Calculated properties

Cd7Al (Fm-3m) | HSE06 | Hill-averaged shear modulus GH 21.15 GPa | Hill Young's modulus EH 55.91 GPa | C11 96.52 GPa | C12 30.08 GPa | C44 15.51 GPa | νH 0.322
SiSb₄Se₇ (P3̄m1, #164) | rev-vdW-DF2 | Hill-averaged shear modulus GH 26.78 GPa | Hill Young's modulus EH 65.82 GPa | C11 93.19 GPa | C12 23.28 GPa | C13 24.62 GPa | C33 48.75 GPa
Be₂Mg₃SSe₄ (I4̄m2, #119) | r²SCAN | Hill-averaged shear modulus GH 25.98 GPa | Hill Young's modulus EH 68.50 GPa | C11 107.2 GPa | C12 26.00 GPa | C13 49.99 GPa
Ti4InN2S (P-6m2) | PET-OMat-S (machine-learned potential) | Hill-averaged shear modulus GH 92.91 GPa | Hill Young's modulus EH 229.5 GPa | C11 256.0 GPa | C12 68.74 GPa | C13 98.99 GPa | C33 256.3 GPa
Cu₂HgSnTe₄ (I4̄, #82) | PET-MAD-S 1.6 (machine-learned potential) | Hill-averaged shear modulus GH 17.10 GPa | Hill Young's modulus EH 45.74 GPa | C11 60.19 GPa | C12 39.94 GPa | C13 40.47 GPa | C33 59.34 GPa
MgZrPd₂ (I4mm, #107) | MACE-MPA-0 (machine-learned potential) | Hill-averaged shear modulus GH 25.94 GPa | Hill Young's modulus EH 71.06 GPa | maximum phonon frequency at Γ (simulation cell) 247.4 cm⁻¹ | energy difference ΔE with respect to the P4/mmm ordered configuration 10.10 meV per atom | νH 0.370 | longitudinal wave velocity of the polycrystalline aggregate 4.046 km/s
Ag2Cu5 (I4/mmm), started as I4/mmm | EAM (force field) | Hill-averaged shear modulus GH 44.87 GPa | Hill Young's modulus EH 121.4 GPa | C11 226.4 GPa | C12 85.88 GPa | C13 123.3 GPa | C33 143.8 GPa
SrCuO₆I (P3̄1c, #163) | MACE-MPA-0 (machine-learned potential) | Hill-averaged shear modulus GH 34.16 GPa | Hill Young's modulus EH 89.54 GPa | maximum phonon frequency at Γ (simulation cell) 626.2 cm⁻¹ | energy difference ΔE with respect to the P312 ordered configuration -2.938 meV per atom | νH 0.310 | longitudinal wave velocity of the polycrystalline aggregate 5.066 km/s